First-principles data

| formula | space group | case | functional | remark | surface energy per unit area [J/m²] |
|---|---|---|---|---|---|
| In3B2PAs4(100) surface | Imm2 | d_slab = 7.6 Å | DFT-LDA | doubtful: it includes the strain energy of another functional's geometry | 0.59 |
| Sn2AuPd8(001) surface | Immm | d_slab = 12.0 Å | SG4 | doubtful: it includes the strain energy of another functional's geometry | 1.69 |
| CdCu2GeS4(100) surface | I-42m | d_slab = 13.6 Å | r²SCAN | - | 0.88 |
| BaCoSi2 | Pmmn | (100) surface, 5.8 Å film | DFT-LDA | doubtful: it includes the strain energy of another functional's geometry | 1.40 |
| ZnAl3 | P4/mmm | (110) surface, 6.0 Å film | PET-OMat-S (machine-learned potential) | - | 0.87 |
| CuAu5(110) surface | P4/mmm | d_slab = 6.1 Å | PET-OMAD-S (machine-learned potential) | - | 1.29 |
| Bi4ScMg2Ba2(001) surface | C2/m | d_slab = 21.6 Å | MACE-MPA-0 (machine-learned potential) | - | 0.33 |
| BiGaSr4(010) surface | C2/c | d_slab = 14.7 Å | HSE | doubtful: it includes the strain energy of another functional's geometry | 0.32 |